First-principles data

the reaction ScCl3* + SiH3* → ScCl2* + SiH3Cl* on Sc/Si-terminated ScSi(010) (axes c < a < b) | optB88-vdW//rev-vdW-DF2 (remark: the same calculation in rev-vdW-DF2 missed its lab check; no saddle was found on the path) | peak energy of the proposed reaction pathway with respect to the separately adsorbed reactants: 2.47 eV
the reaction RuCl4* + B* → RuCl3* + BCl* on Ru(0001) precovered with 23.6 B per nm², 1.02 nm² cell | rev-vdW-DF2 (remark: this method missed its lab check on clean surfaces' barriers; the surface itself rearranges; a bond is so stretched that an adsorbate may be little more than its pieces; an adsorbed state may be short-lived; the layer has a lower arrangement that the search missed; the barrier may be far too high, as the path may not begin at the reactant's lowest pose; the search may have missed a lower arrangement of the layer; the barrier may be far too high, as the top wasn't joined to the reactant; the barrier may be too low, as DFT didn't follow the whole path; no saddle, as the path falls straight to the products) | peak energy of the proposed reaction pathway with respect to the separately adsorbed reactants: 0.78 eV